ordered Ta0.5Nb0.5W (C2/m) by DFT-LDA (remark: doubtful: it includes the strain energy of another functional's geometry) → ΔE_f 0.0 eV atom⁻¹
V3CrB2 (Fmm2) by RPA@r2SCAN → ΔE_f -0.5 eV atom⁻¹